Compound  Symmetry  Theory  Remark  Result
Zn3Ti2O7  Cmc21  HSE06  -  electronic permittivity 5.10; refractive index 2.26; birefringence 0.035; reflectance below the gap 0.149; electronic polarisability 16.8 Å³ per formula unit
Ag2HgGeTe3S  Cm  r2SCAN+SOC  The undoped crystal's own electrons and holes change the coefficient by 10 μV/K or more up to 10¹⁹ per cm³ at 600 K and up to 10²⁰ at 900 K, and the second set's often at heavier doping and lower temperature too. Those values, of which some even have their sign reversed, hang on the gap, and on giving electrons and holes the same relaxation time. r2SCAN usually makes a gap too narrow. HSE06 gives these bands a gap of 0.62 eV  undoped Seebeck coefficient (third, 300 K) -374 μV/K; undoped Seebeck coefficient (third, 600 K) -215 μV/K; undoped Seebeck coefficient (third, 900 K) -67 μV/K
Er3O2F5  Pnma  r²SCAN  -  static dielectric constant 12
SrSnSiO5  C2/c  r²SCAN  without LO-TO splitting  highest zone-center phonon 941 cm⁻¹